pyrochlore Nd₂Zr₂O₇ by PBEsol, quasi-harmonic to first order => mean linear thermal expansion at 300 K by PBEsol 12.2 10⁻⁶/K, mean linear thermal expansion from 300 to 1000 K by PBEsol 13.3 10⁻⁶/K, mean Grüneisen parameter at 300 K by PBEsol 2.56, thermal pressure coefficient at 300 K by PBEsol 6.20 MPa/K; vs experiment: linear thermal expansion coefficient = 9.6 10⁻⁶/K